Relaxed structures from a DFT study of C on Sb's site at the Sb core of the 30° Shockley partial in GaSb (F-43m)

They can include metastable forms and reference structures, such as a clean host or a free molecule. Learned potentials proposed many of the starting structures, and made any amorphous part.

The defect in the dipole's cell (CGa288Sb287), relaxed in r2SCAN:
576
Lattice="23.1983 -21.2788 1.0439 21.9976 21.2788 -0.9209 0 0 17.3492" pbc="T T T"
Sb 13.517 10.176 -0.388
Ga 16.043 11.051 -0.25
Ga 31.129 11.167 -0.314
Sb 18.587 6.607 -0.198
Sb 26.145 6.644 -0.166
Ga 21.098 7.493 -0.164
Ga 28.643 7.548 -0.223
Sb 21.08 10.154 -0.179
Sb 28.637 10.211 -0.23
Ga 23.588 11.037 -0.174
Sb 16.073 13.718 -0.22
Ga 26.094 14.579 -0.168
Sb 23.709 3.09 -0.078
Ga 18.631 3.942 -0.126
Ga 26.205 3.986 -0.106
Sb 23.593 13.696 -0.136
Ga 18.597 14.596 -0.148
Sb 26.142 17.233 -0.084
Sb 18.671 17.256 -0.057
Ga 21.198 18.152 -0.032
Ga 16.37 0.36 0.062
Ga 23.82 0.433 0.053
Sb 13.938 -0.655 0.154
Ga 29.06 -3.096 0.265
Sb 31.693 -7.504 0.434
Sb 34.229 -3.876 0.434
Ga 13.496 -3.398 0.362
Ga 34.212 -6.564 0.536
Ga 11.608 -6.202 0.505
C 11.596 -4.169 0.493
Sb 9.185 -7.461 0.638
Ga 6.643 -3.177 0.771
Ga 36.778 -3.034 0.928
Sb 6.663 -0.492 0.932
Ga 4.238 0.469 1.046
Sb 44.604 -0.458 1.181
Ga 42.127 0.448 1.248
Sb 4.582 3.111 1.303
Sb 36.937 -0.387 1.41
Ga 7.147 3.956 1.372
Sb 7.19 6.626 1.479
Ga 37.315 4.072 1.622
Sb 37.35 6.713 1.658
Ga 9.721 7.492 1.692
Sb 12.358 3.023 1.832
Sb 34.832 3.226 1.826
Ga 32.363 7.587 1.795
Sb 32.342 10.227 1.822
Ga 12.257 11.094 1.753
Ga 14.856 3.961 1.949
Sb 14.809 6.624 1.861
Sb 29.89 6.648 1.934
Sb 17.311 10.171 1.932
Ga 27.35 11.045 1.943
Sb 10.406 -0.78 1.982
Ga 29.947 3.99 2.003
Sb 22.37 6.621 2.012
Ga 17.324 7.508 1.954
Ga 24.873 7.505 2.002
Sb 24.849 10.159 1.989
Ga 19.826 11.049 1.986
Sb 19.843 13.711 2.025
Sb 27.345 13.693 1.978
Ga 22.355 14.593 2.042
Sb 32.52 -0.433 2.131
Sb 19.927 3.081 2.065
Sb 27.462 3.093 2.065
Ga 22.431 3.965 2.076
Sb 22.418 17.252 2.134
Ga 24.93 18.143 2.107
Ga 10.625 -3.467 2.171
Sb 25.124 -0.454 2.211
Ga 12.73 0.409 2.24
Ga 20.069 0.43 2.24
Ga 27.618 0.437 2.168
Ga 22.772 -17.266 2.346
Sb 17.578 -0.461 2.286
Sb 20.267 -18.164 2.382
Sb 22.837 -14.61 2.432
Ga 25.35 -13.728 2.442
Ga 22.822 -6.642 2.44
Sb 15.14 -4.019 2.423
Sb 22.752 -3.987 2.37
Ga 17.644 -3.114 2.354
Ga 25.259 -3.108 2.375
Ga 17.848 -13.698 2.495
Sb 25.371 -11.068 2.475
Sb 17.848 -11.05 2.521
Ga 20.348 -10.173 2.476
Ga 27.887 -10.191 2.521
Sb 20.32 -7.52 2.456
Sb 27.878 -7.53 2.494
Sb 30.35 -3.979 2.478
Ga 32.862 -3.052 2.53
Ga 12.817 -10.112 2.613
Sb 12.773 -7.449 2.596
Ga 15.288 -6.656 2.553
Ga 30.393 -6.64 2.576
Sb 32.944 -11.103 2.686
Sb 35.479 -7.502 2.74
Ga 34.81 0.712 2.662
Ga 7.835 -6.698 2.792
Sb 8.019 -4.072 2.808
Ga 38.012 -6.653 2.981
Ga 8.153 0.38 2.983
Sb 38.071 -3.989 3.072
Ga 40.622 -3.124 3.164
Sb 3.06 -0.466 3.214
Ga 0.588 0.453 3.285
Sb 40.891 -0.467 3.402
Ga 38.422 0.403 3.509
Sb 8.456 3.018 3.521
Sb 38.539 3.097 3.733
Ga 36.098 7.614 3.831
Ga 11.006 3.871 3.922
Sb 10.998 6.565 3.892
Sb 13.519 10.176 3.95
Ga 33.627 4.184 3.985
Sb 33.589 6.792 3.977
Ga 13.515 7.494 4.003
Ga 31.095 11.073 4.018
Sb 18.596 6.626 4.14
Ga 28.634 7.523 4.11
Sb 28.602 10.172 4.104
Ga 16.04 11.058 4.088
Sb 16.063 13.728 4.122
Sb 16.145 3.081 4.162
Sb 31.209 3.099 4.156
Ga 18.657 3.967 4.216
Ga 26.198 3.969 4.229
Sb 26.139 6.625 4.168
Ga 21.107 7.507 4.173
Sb 21.091 10.166 4.156
Ga 23.6 11.051 4.16
Sb 23.616 13.71 4.197
Ga 18.587 14.597 4.197
Ga 26.123 14.597 4.16
Sb 26.229 17.255 4.217
Ga 31.276 0.416 4.309
Sb 23.705 3.083 4.255
Sb 18.65 17.258 4.297
Ga 21.173 18.15 4.314
Sb 21.375 -0.454 4.393
Sb 28.804 -0.453 4.391
Ga 16.273 0.432 4.432
Ga 23.865 0.43 4.371
Sb 24.007 -18.162 4.51
Ga 26.533 -17.268 4.522
Sb 18.951 -3.99 4.529
Ga 21.457 -3.11 4.514
Sb 13.781 -0.5 4.535
Ga 19.024 -17.266 4.568
Sb 19.084 -14.608 4.646
Sb 26.601 -14.609 4.615
Ga 21.585 -13.722 4.609
Sb 21.598 -11.064 4.641
Ga 24.106 -10.183 4.639
Sb 24.085 -7.526 4.619
Ga 26.596 -6.652 4.646
Ga 19.061 -6.64 4.624
Sb 26.535 -3.995 4.567
Ga 13.997 -3.158 4.648
Ga 29.044 -3.099 4.608
Ga 29.129 -13.736 4.678
Sb 29.161 -11.068 4.703
Ga 16.596 -10.174 4.701
Sb 16.573 -7.531 4.692
Sb 11.508 -3.989 4.717
Sb 14.09 -11.021 4.758
Ga 31.685 -10.181 4.826
Sb 31.699 -7.502 4.77
Ga 11.568 -6.642 4.83
Sb 34.249 -3.878 4.769
Ga 34.221 -6.565 4.869
Sb 9.081 -7.563 4.954
Ga 6.775 -3.165 5.032
Ga 36.822 -3.076 5.247
Sb 6.934 -0.493 5.204
Ga 34.898 0.708 5.176
Ga 4.434 0.442 5.329
Sb 44.517 -0.458 5.553
Ga 42.038 0.452 5.637
Sb 4.609 3.101 5.627
Sb 37.183 -0.455 5.695
Ga 7.158 3.959 5.678
Sb 7.2 6.63 5.799
Ga 37.338 4.086 5.91
Sb 37.352 6.728 5.98
Ga 9.729 7.494 6.021
Sb 34.873 3.208 6.075
Ga 12.259 11.097 6.09
Sb 12.325 3.018 6.189
Sb 14.8 6.617 6.205
Ga 32.352 7.584 6.182
Sb 32.339 10.218 6.182
Ga 14.846 3.949 6.295
Ga 29.936 3.987 6.304
Sb 22.375 6.624 6.348
Sb 29.879 6.642 6.275
Ga 17.32 7.506 6.292
Ga 24.876 7.503 6.336
Sb 17.312 10.169 6.266
Sb 24.844 10.157 6.327
Ga 19.83 11.047 6.321
Ga 27.343 11.034 6.285
Sb 27.337 13.684 6.321
Sb 32.745 -0.375 6.412
Sb 19.943 3.089 6.403
Sb 27.452 3.088 6.406
Ga 22.442 3.969 6.414
Sb 19.854 13.708 6.357
Ga 22.367 14.595 6.372
Sb 22.45 17.254 6.449
Ga 24.97 18.151 6.41
Ga 20.113 0.438 6.54
Ga 27.566 0.433 6.55
Sb 17.635 -0.458 6.561
Sb 25.085 -0.459 6.576
Sb 20.25 -18.161 6.726
Ga 22.761 -17.264 6.689
Sb 22.736 -3.988 6.702
Ga 17.742 -3.113 6.72
Ga 25.244 -3.113 6.71
Sb 22.829 -14.607 6.773
Ga 17.854 -13.699 6.828
Ga 25.342 -13.718 6.781
Sb 25.37 -11.059 6.812
Ga 20.346 -10.171 6.813
Sb 20.317 -7.517 6.798
Sb 27.886 -7.518 6.83
Ga 22.819 -6.643 6.781
Sb 15.266 -4.014 6.809
Sb 30.371 -3.956 6.81
Ga 12.574 0.408 6.755
Sb 17.848 -11.052 6.861
Ga 27.89 -10.182 6.859
Ga 15.316 -6.665 6.866
Ga 30.406 -6.623 6.909
Ga 32.888 -3.012 6.852
Sb 32.946 -11.102 7.021
Ga 12.848 -10.207 6.961
Sb 12.832 -7.572 6.956
Sb 35.475 -7.5 7.082
Ga 10.327 -3.271 7.066
Ga 7.836 -6.732 7.155
Sb 7.839 -4.092 7.241
Ga 38.005 -6.648 7.332
Sb 38.054 -3.982 7.441
Ga 40.6 -3.11 7.52
Sb 3.122 -0.454 7.474
Ga 7.955 0.47 7.491
Ga 0.644 0.454 7.561
Sb 10.301 -0.685 7.742
Sb 40.767 -0.443 7.8
Ga 38.279 0.502 7.947
Sb 8.404 3.084 7.883
Sb 38.504 3.167 8.085
Sb 10.989 6.578 8.235
Ga 36.107 7.578 8.183
Ga 10.985 3.889 8.274
Ga 33.64 4.016 8.299
Sb 33.623 6.673 8.305
Ga 13.512 7.501 8.343
Sb 13.52 10.181 8.287
Sb 28.595 10.158 8.445
Ga 16.047 11.055 8.425
Ga 31.079 11.07 8.36
Sb 16.167 3.084 8.499
Sb 31.173 3.122 8.484
Ga 18.668 3.981 8.55
Sb 18.604 6.637 8.477
Sb 26.128 6.624 8.509
Ga 21.115 7.511 8.51
Ga 28.623 7.507 8.452
Sb 21.089 10.169 8.496
Ga 23.597 11.047 8.5
Sb 16.077 13.721 8.454
Sb 23.605 13.706 8.538
Ga 18.602 14.599 8.526
Ga 26.109 14.586 8.504
Ga 31.4 0.478 8.555
Sb 23.704 3.083 8.597
Ga 26.198 3.97 8.569
Sb 26.148 17.243 8.584
Sb 18.687 17.259 8.618
Ga 21.221 18.152 8.644
Sb 21.33 -0.453 8.75
Sb 28.905 -0.446 8.689
Ga 16.457 0.445 8.737
Ga 23.82 0.428 8.728
Sb 24.02 -18.162 8.836
Ga 26.543 -17.268 8.844
Sb 14.016 -0.486 8.828
Ga 19.018 -17.261 8.916
Sb 26.606 -14.61 8.941
Ga 21.579 -13.719 8.95
Sb 18.991 -3.988 8.906
Sb 26.534 -3.987 8.902
Ga 21.483 -3.107 8.871
Ga 29.05 -3.097 8.938
Sb 19.076 -14.604 8.989
Ga 29.135 -13.744 9.006
Sb 21.597 -11.06 8.98
Sb 29.162 -11.073 9.037
Ga 16.591 -10.182 9.043
Ga 24.105 -10.18 8.978
Sb 16.563 -7.532 9.036
Sb 24.09 -7.521 8.957
Ga 19.056 -6.643 8.969
Ga 26.603 -6.646 8.983
Ga 14.035 -3.15 8.989
Sb 14.091 -11.055 9.134
Sb 31.693 -7.503 9.109
Sb 34.228 -3.874 9.109
Ga 31.685 -10.183 9.162
Ga 11.613 -6.814 9.175
Ga 34.212 -6.563 9.21
Sb 11.622 -4.202 9.173
Sb 9.083 -7.579 9.31
Ga 6.638 -3.131 9.436
Ga 36.778 -3.032 9.603
Sb 6.666 -0.454 9.604
Ga 4.229 0.475 9.718
Sb 44.608 -0.457 9.856
Ga 42.129 0.448 9.923
Sb 4.575 3.118 9.977
Ga 7.131 3.984 10.045
Sb 36.937 -0.384 10.084
Sb 7.186 6.646 10.153
Ga 37.313 4.081 10.304
Sb 37.343 6.724 10.35
Ga 9.723 7.496 10.368
Ga 12.259 11.096 10.428
Sb 12.361 3.037 10.509
Sb 34.831 3.229 10.504
Sb 14.812 6.633 10.538
Ga 32.36 7.573 10.475
Sb 32.341 10.21 10.503
Ga 14.865 3.971 10.627
Sb 29.886 6.637 10.611
Ga 17.329 7.516 10.631
Sb 17.315 10.177 10.608
Ga 27.345 11.038 10.623
Sb 10.376 -0.692 10.68
Sb 19.936 3.088 10.743
Sb 27.459 3.087 10.742
Ga 29.945 3.982 10.681
Sb 22.372 6.624 10.689
Ga 24.874 7.504 10.68
Sb 24.845 10.158 10.666
Ga 19.831 11.055 10.663
Sb 19.85 13.716 10.7
Sb 27.343 13.688 10.657
Ga 22.364 14.597 10.718
Sb 32.52 -0.431 10.807
Ga 27.616 0.433 10.845
Ga 22.437 3.968 10.754
Sb 22.444 17.255 10.816
Ga 24.966 18.146 10.803
Sb 25.122 -0.457 10.889
Ga 12.738 0.429 10.947
Ga 20.084 0.437 10.92
Ga 22.773 -17.266 11.02
Sb 17.598 -0.454 10.969
Sb 20.268 -18.164 11.057
Sb 22.836 -14.609 11.106
Ga 25.349 -13.727 11.116
Sb 25.37 -11.067 11.148
Sb 20.321 -7.518 11.138
Ga 22.823 -6.641 11.119
Sb 22.743 -3.986 11.06
Ga 17.737 -3.109 11.078
Ga 25.252 -3.111 11.056
Ga 17.845 -13.7 11.174
Sb 17.846 -11.051 11.205
Ga 20.345 -10.172 11.154
Ga 27.887 -10.193 11.195
Sb 27.876 -7.53 11.169
Ga 15.31 -6.661 11.214
Sb 15.259 -4.009 11.173
Sb 30.347 -3.978 11.15
Ga 32.859 -3.051 11.204
Ga 12.847 -10.204 11.339
Ga 30.392 -6.639 11.25
Ga 10.365 -3.277 11.347
Ga 34.81 0.714 11.338
Sb 32.945 -11.1 11.36
Sb 12.828 -7.567 11.371
Sb 35.48 -7.5 11.414
Ga 7.842 -6.721 11.506
Sb 7.865 -4.078 11.556
Ga 38.014 -6.652 11.655
Sb 38.075 -3.988 11.744
Ga 8.129 0.445 11.666
Ga 40.628 -3.125 11.836
Sb 3.067 -0.461 11.894
Ga 0.591 0.452 11.961
Sb 40.893 -0.467 12.077
Ga 38.424 0.403 12.183
Sb 8.439 3.062 12.2
Sb 38.54 3.096 12.409
Ga 36.099 7.615 12.542
Ga 11.004 3.874 12.605
Sb 10.997 6.568 12.57
Sb 13.519 10.177 12.626
Ga 33.627 4.184 12.664
Sb 33.588 6.793 12.66
Ga 13.516 7.495 12.682
Ga 31.096 11.073 12.696
Sb 16.142 3.079 12.839
Sb 31.209 3.1 12.835
Sb 18.595 6.625 12.817
Sb 26.139 6.625 12.845
Ga 28.634 7.523 12.786
Sb 21.091 10.166 12.833
Sb 28.602 10.172 12.783
Ga 16.041 11.059 12.765
Ga 23.601 11.051 12.84
Sb 16.063 13.728 12.796
Ga 26.125 14.597 12.845
Sb 23.705 3.083 12.934
Ga 18.655 3.966 12.892
Ga 26.198 3.969 12.906
Ga 21.107 7.507 12.85
Sb 23.617 13.711 12.875
Ga 18.589 14.597 12.871
Sb 26.238 17.255 12.944
Ga 31.276 0.416 12.986
Sb 18.654 17.257 12.969
Ga 21.178 18.15 12.988
Sb 21.376 -0.455 13.077
Sb 28.805 -0.453 13.068
Ga 16.268 0.429 13.107
Ga 23.865 0.43 13.051
Sb 24.008 -18.162 13.185
Ga 19.025 -17.266 13.244
Ga 26.532 -17.266 13.2
Sb 26.536 -3.996 13.244
Ga 21.461 -3.11 13.222
Sb 13.775 -0.503 13.229
Sb 19.084 -14.609 13.323
Sb 26.601 -14.608 13.29
Ga 21.586 -13.722 13.284
Sb 21.599 -11.064 13.317
Ga 24.106 -10.184 13.315
Sb 24.085 -7.527 13.297
Ga 26.597 -6.653 13.323
Ga 19.062 -6.64 13.308
Sb 18.956 -3.989 13.274
Ga 13.987 -3.164 13.347
Ga 29.045 -3.099 13.284
Ga 29.128 -13.734 13.36
Sb 29.161 -11.067 13.38
Ga 16.594 -10.168 13.384
Sb 16.571 -7.523 13.375
Sb 31.699 -7.502 13.444
Sb 34.249 -3.878 13.441
Sb 14.092 -11.02 13.51
Ga 31.685 -10.181 13.501
Ga 11.569 -6.632 13.536
Ga 34.221 -6.565 13.543
Sb 9.086 -7.563 13.664
Sb 11.506 -3.98 13.661
Ga 6.781 -3.155 13.815
Ga 36.822 -3.077 13.918
Sb 6.935 -0.485 13.884
Ga 34.898 0.706 13.852
Ga 4.435 0.443 14.013
Sb 44.52 -0.459 14.228
Ga 42.04 0.45 14.311
Sb 4.608 3.103 14.306
Sb 37.184 -0.457 14.367
Ga 7.156 3.958 14.377
Sb 7.199 6.628 14.483
Ga 37.342 4.076 14.591
Sb 37.36 6.716 14.67
Ga 9.728 7.494 14.699
Sb 34.875 3.205 14.752
Ga 12.257 11.097 14.766
Sb 12.314 2.995 14.865
Sb 14.794 6.604 14.881
Ga 32.356 7.599 14.862
Sb 17.307 10.162 14.942
Sb 32.342 10.238 14.864
Ga 14.831 3.932 14.972
Ga 29.938 3.996 14.982
Sb 22.372 6.62 15.024
Sb 29.884 6.654 14.952
Ga 17.312 7.496 14.969
Ga 24.875 7.502 15.013
Sb 24.846 10.155 15.005
Ga 19.825 11.042 14.998
Ga 27.346 11.036 14.966
Sb 19.849 13.704 15.032
Sb 27.334 13.681 15.003
Ga 22.361 14.592 15.049
Sb 32.746 -0.376 15.087
Sb 19.933 3.08 15.08
Sb 27.455 3.093 15.082
Ga 22.435 3.964 15.091
Sb 22.435 17.251 15.132
Ga 24.95 18.148 15.106
Sb 17.614 -0.469 15.241
Ga 20.097 0.429 15.218
Ga 27.569 0.437 15.226
Sb 25.089 -0.457 15.254
Sb 20.253 -18.162 15.401
Ga 22.763 -17.265 15.365
Sb 22.832 -14.608 15.447
Sb 22.749 -3.989 15.392
Ga 17.647 -3.121 15.441
Ga 25.254 -3.111 15.392
Ga 17.855 -13.695 15.505
Ga 25.344 -13.72 15.458
Sb 25.372 -11.061 15.488
Sb 17.85 -11.047 15.541
Ga 20.349 -10.172 15.491
Ga 27.891 -10.183 15.537
Sb 20.317 -7.519 15.48
Sb 27.888 -7.52 15.506
Ga 15.29 -6.642 15.53
Ga 22.819 -6.644 15.46
Sb 30.374 -3.957 15.483
Ga 32.892 -3.013 15.526
Ga 12.556 0.383 15.462
Ga 30.407 -6.624 15.584
Sb 15.135 -4.004 15.581
Sb 32.945 -11.103 15.696
Ga 12.821 -10.108 15.688
Sb 12.784 -7.447 15.73
Sb 35.474 -7.5 15.756
Ga 7.825 -6.724 15.867
Ga 38.004 -6.649 16.006
Sb 7.951 -4.096 15.984
Sb 38.052 -3.983 16.113
Ga 10.553 -3.468 16.241
Ga 40.597 -3.112 16.19
Sb 3.12 -0.458 16.155
Ga 7.98 0.412 16.179
Ga 0.644 0.453 16.239
Sb 10.318 -0.776 16.439
Sb 40.769 -0.447 16.473
Ga 38.281 0.492 16.621
Sb 8.416 3.042 16.56
Sb 38.51 3.154 16.76
Ga 10.985 3.881 16.95
Sb 10.987 6.571 16.91
Ga 36.104 7.591 16.857
Ga 33.642 4.02 16.973
Sb 33.625 6.677 16.98
Ga 13.508 7.495 17.017
Ga 31.403 0.481 17.23
Sb 16.125 3.022 17.174
Sb 31.176 3.126 17.159
Sb 21.328 -0.451 17.423
Sb 28.909 -0.444 17.364
Sb 24.02 -18.163 17.513
Ga 26.544 -17.271 17.524
Ga 21.47 -3.105 17.545
Ga 19.02 -17.263 17.59
Sb 26.607 -14.612 17.618
Ga 21.583 -13.721 17.624
Sb 24.094 -7.524 17.632
Ga 19.039 -6.646 17.644
Sb 18.972 -3.991 17.579
Sb 26.546 -3.986 17.578
Sb 19.08 -14.605 17.663
Ga 29.137 -13.747 17.689
Sb 21.602 -11.063 17.655
Sb 29.163 -11.076 17.715
Ga 16.589 -10.163 17.716
Ga 24.109 -10.182 17.653
Sb 16.542 -7.516 17.708
Ga 26.605 -6.645 17.658
Sb 14.088 -11.035 17.808
Ga 31.684 -10.184 17.837
